Calculated properties

We ran r²SCAN+SOC on p-type conduction in AgCuAl2Te4 (I-4) and found that its Seebeck coefficient at 300 K and a carrier concentration of 1e+18 cm⁻³ is 449 uV/K, its Seebeck coefficient at 300 K and a carrier concentration of 1e+19 cm⁻³ is 264 uV/K, its Seebeck coefficient at 300 K and a carrier concentration of 1e+20 cm⁻³ is 121 uV/K and its Seebeck coefficient at 300 K and a carrier concentration of 1e+21 cm⁻³ is 41 uV/K.

We ran HSE06+SOC on electrons in Ca2YBiO6 (R3) and found that its Seebeck coefficient at 300 K and a carrier concentration of 1e+18 cm⁻³ is -442 uV/K, its Seebeck coefficient at 300 K and a carrier concentration of 1e+19 cm⁻³ is -250 uV/K, its Seebeck coefficient at 300 K and a carrier concentration of 1e+20 cm⁻³ is -105 uV/K and its Seebeck coefficient at 300 K and a carrier concentration of 1e+21 cm⁻³ is -64 uV/K.

We ran HSE06+SOC on p-type conduction in Ca3MgSe4 (P4/mmm) and found that its Seebeck coefficient at 300 K and a carrier concentration of 1e+18 cm⁻³ is 474 uV/K, its Seebeck coefficient at 300 K and a carrier concentration of 1e+19 cm⁻³ is 284 uV/K, its Seebeck coefficient at 300 K and a carrier concentration of 1e+20 cm⁻³ is 121 uV/K and its Seebeck coefficient at 300 K and a carrier concentration of 1e+21 cm⁻³ is 24 uV/K.

When p-type conduction in NH4BePO4 (Pna21) is calculated with r²SCAN+SOC, the Seebeck coefficient at 300 K and a carrier concentration of 1e+18 cm⁻³ is 686 uV/K, the Seebeck coefficient at 300 K and a carrier concentration of 1e+19 cm⁻³ is 488 uV/K, the Seebeck coefficient at 300 K and a carrier concentration of 1e+20 cm⁻³ is 293 uV/K and the Seebeck coefficient at 300 K and a carrier concentration of 1e+21 cm⁻³ is 121 uV/K.

When electrons in CaPdSeO6 (P312) is calculated with r²SCAN+SOC, the Seebeck coefficient at 300 K and a carrier concentration of 1e+18 cm⁻³ is -721 uV/K, the Seebeck coefficient at 300 K and a carrier concentration of 1e+19 cm⁻³ is -523 uV/K, the Seebeck coefficient at 300 K and a carrier concentration of 1e+20 cm⁻³ is -327 uV/K and the Seebeck coefficient at 300 K and a carrier concentration of 1e+21 cm⁻³ is -151 uV/K.

When holes in MgP2 (P43212) is calculated with HSE06+SOC, the Seebeck coefficient at 300 K and a carrier concentration of 1e+18 cm⁻³ is 645 uV/K, the Seebeck coefficient at 300 K and a carrier concentration of 1e+19 cm⁻³ is 448 uV/K, the Seebeck coefficient at 300 K and a carrier concentration of 1e+20 cm⁻³ is 257 uV/K and the Seebeck coefficient at 300 K and a carrier concentration of 1e+21 cm⁻³ is 97 uV/K.

When holes in Hg3Te2Cl2 (I213) is calculated with r²SCAN+SOC, the Seebeck coefficient at 300 K and a carrier concentration of 1e+18 cm⁻³ is 743 uV/K, the Seebeck coefficient at 300 K and a carrier concentration of 1e+19 cm⁻³ is 544 uV/K, the Seebeck coefficient at 300 K and a carrier concentration of 1e+20 cm⁻³ is 347 uV/K and the Seebeck coefficient at 300 K and a carrier concentration of 1e+21 cm⁻³ is 157 uV/K.

When p-type conduction in BaCdP2O7 (P-1) is calculated with HSE06+SOC (remark: The holes are so heavy that they may hop rather than move in bands, which the calculation assumes), the Seebeck coefficient at 300 K and a carrier concentration of 1e+18 cm⁻³ is 735 uV/K, the Seebeck coefficient at 300 K and a carrier concentration of 1e+19 cm⁻³ is 536 uV/K, the Seebeck coefficient at 300 K and a carrier concentration of 1e+20 cm⁻³ is 338 uV/K and the Seebeck coefficient at 300 K and a carrier concentration of 1e+21 cm⁻³ is 147 uV/K.